Q: What does PBE+D3 give for ordered InSe₀.₇₅S₀.₂₅ (P-6m2) (remark: doubtful: it includes the strain energy of another functional's geometry)?
A: The E_f is -0.5 eV atom⁻¹.

Q: What does GGA-PBEsol give for yavapaiite-type MoBaP₂O₈?
A: The E_f is -2.5 eV atom⁻¹.